DFT results

[DFT-LDA] tantalum niobium nitride (TaNb3N4) (Pm, #6), uniaxial strain ε = +1% along [010]: density of states within about 0.2 eV of the Fermi level = 0.297 states/eV per atom
[r2SCAN meta-GGA] Au-Cu-Sn-Bi compound Au3Cu3Sn5Bi (P3m1, #156), (0001) in-plane biaxial strain of +2.4%: volume = 22.0 Å³/atom
[r2SCAN meta-GGA] tungsten molybdenum carbide (WMoC) (Pnc2, #30), uniaxial strain ε = +3% along [100]: longest distance from W to its first shell of neighbours = 2.131 Å, mean transverse strain = -0.819 %
[PET-OMat-S (machine-learned potential)] Ni2FeTeO6 (R3, #146), (0001) in-plane biaxial strain of +1% (remark: not the ground state): volume = 11.2 Å³/atom